1. gaseous W(CO)4(PF3), name: tetracarbonyl(trifluorophosphine)tungsten: ωB97X-D3(BJ) zero-point energy 1.198 eV
2. the gas-phase dissociation SnMe3I⁻ → SnMe3⁻ + I: ωB97M-V//ωB97X-D3(BJ) (remark: not checked against measurements) 0 K dissociation energy 1.97 eV
3. rutile SnO$_{2}$(110) fluorinated to a coverage of 9.3 F atoms/nm², reaction Sn(acac)3* + F* → Sn vacancy + SnF(acac)3(g) at a top Sn atom (originally bonded to 5 O and 1 F), 1.29 nm² supercell: r2SCAN+rVV10 (remark: not checked against measurements; a state may be metastable; crowded by its periodic images; sensitive to the slab's thickness) energy cost of releasing the etch product from the surface into the gas phase 3.73 eV
4. Zn on Au(100) in pseudomorphic registry: RPBE (remark: the same calculation in r2SCAN+rVV10 missed its lab check on wetting) formation energy per atom of monolayer 1 relative to the unstrained bulk metal (negative = wetting) -0.09 eV, layer-resolved formation energy per atom, ML 2, relative to unstrained bulk metal -0.04 eV, layer-resolved formation energy per atom, ML 3, relative to unstrained bulk metal 0.02 eV, energy per unit area to cover the bare substrate with one monolayer taken from the bulk metal -0.17 J/m2, energy released per atom on forming the first monolayer from free gas-phase atoms (positive if exothermic) 0.83 eV, burial energy per atom of the first monolayer, below the substrate's top layer -0.49 eV
5. N vacancy at the 180° domain wall on (10$\bar{1}$0) in wurtzite AlN, zigzag IDB* wall, defect charge q = +3, A$_{wall}$ = 93 Å² per defect, flat-wall switching path: r2SCAN on r2SCAN+rVV10 geometries (remark: not checked against measurements) domain-wall propagation barrier in the absence of the defect, at equal wall area 3.110 eV
6. adsorbate-free amorphous HfO$_{2}$, reaction MoO2Cl2 → MoO2Cl* + Cl*, surface cell area 1.19 nm², p = 10 Pa: transition-state theory on ωB97M-V//r2SCAN+rVV10 (remark: r2SCAN+rVV10 missed its lab check on sticking probabilities; no saddle was found; one patch of a glass that a learned potential made; the path is probably at a poor site) log10(r$_{fwd}$ / s⁻¹) per site at 250 °C, reverse reaction neglected 4.2
7. a 5-atom Al cluster on Pt(111), lowest form found, unreacted with the surface: RPBE (remark: the same calculation in r2SCAN+rVV10 missed its lab check) energy released per atom when isolated adatoms aggregate into the cluster (positive if exothermic) -0.12 eV, E$_{form}$ per atom (vs. bulk metal) -1.15 eV, cluster binding energy per atom with respect to atoms in vacuum (> 0 if bound) 4.31 eV, fragmentation energy into adsorbed clusters of 3 and 2 atoms -0.28 eV
8. bare Si(100), with buckled dimers (p(2×2)), F atom (bonded to Si of the surface; one of 2 alike) of reacted F2 (split into 2 × F (on Si)), coverage 0.85 per nm²: r2SCAN ΔSCF on r2SCAN+rVV10 geometries (remark: other products may be lower) F 1s core-electron binding energy (CEBE) from the adsorbate-free substrate's vacuum level on a scale anchored to one measured line 690.42 eV
9. dissociation step *Al(CH$_{2}$CHCH$_{2}$)(C$_{2}$H$_{5}$)$_{2}$ → *Al(CH$_{2}$CHCH$_{2}$)(C$_{2}$H$_{5}$) + *C$_{2}$H$_{5}$ on the (110) facet of NiAl terminated by both Al and Ni: r2SCAN+rVV10//rev-vdW-DF2 (remark: this method puts whole depositions too far uphill) energy of reaction with all species adsorbed separately 0.24 eV
10. formation of solid tungsten from WF$_{6}$(g) and 3 H$_{2}$(g) with release of 6 HF(g): optB88-vdW//rev-vdW-DF2 (remark: this method missed its lab check, putting depositions too far uphill) electronic contribution to the reaction energy 3.24 eV, reaction free energy ΔG(T = 200 °C, p$_{i}$ = 1 bar for each gas) 2.03 eV, reaction free energy ΔG(T = 300 °C, p$_{i}$ = 1 bar for each gas) 1.70 eV, reaction free energy ΔG(T = 400 °C, p$_{i}$ = 1 bar for each gas) 1.38 eV
11. lanthanum-doped wurtzite GaN (16.7% of cation sites), (0001)-oriented film at +2% biaxial strain, single Ga$_{40}$La$_{8}$N$_{48}$ special quasirandom structure, lowest unconstrained polarization-switching path found for 48 formula units: r2SCAN+rVV10 (remark: not checked against measurements) ferroelectric switching barrier 63.3 meV per formula unit
12. an O vacancy near the interface of amorphous SiO2 on amorphous InGaZnO4 (model 2), 0.5 Å into the amorphous InGaZnO4 from interface 2, at a site bonded to 2 In + 1 Si: hybrid DFT (HSE06) (remark: one site in one model) net spin magnetic moment in charge state +1 1 μB, minimum Si-In distance across the vacancy (q = +1) 3.84 Å, max. Hirshfeld spin per atom (Si, q = +1) 0.57 μB